At the r2SCAN+rVV10 level, Cu adatom (single) on Cu(100), top layer Cu_3Ti in composition (remark: not checked against measurements; the added element's arrangement is assumed) shows a minimum activation energy for surface diffusion by hopping of 0.644 eV and an energy barrier for the exchange mechanism with a surface atom of 0.274 eV.
According to DFT (PBEsol), a single W adatom on W(110) under 3% of biaxial compression (remark: not checked against measurements) has a minimum activation energy for surface diffusion by hopping of 0.924 eV.
According to r2SCAN+rVV10, a single Ru atom adsorbed on a pseudomorphic Al single layer on Ru(0001) (remark: not checked against measurements; the added element's arrangement is assumed) has a minimum activation energy for surface diffusion by hopping of 0.373 eV.
According to r2SCAN+rVV10, an isolated Ru adatom on Mo(110) with 25% Zr in the top layer (remark: not checked against measurements; the added element's arrangement is assumed) has a minimum activation energy for surface diffusion by hopping of 1.519 eV.
According to r2SCAN+rVV10, an individual Zn atom on the (110) surface of Ta (remark: this method missed its lab check on barriers) has a minimum activation energy for surface diffusion by hopping of 0.177 eV.
According to r2SCAN+rVV10, an isolated Cu adatom on Co(0001) with 25% Zn in the top layer (remark: not checked against measurements; the added element's arrangement is assumed) has a minimum activation energy for surface diffusion by hopping of 0.368 eV.
According to DFT (PBEsol), a single Ir adatom on Ir(111) with Mo in a quarter of its top layer (remark: not checked against measurements; the added element's arrangement is assumed) has a minimum activation energy for surface diffusion by hopping of 0.864 eV.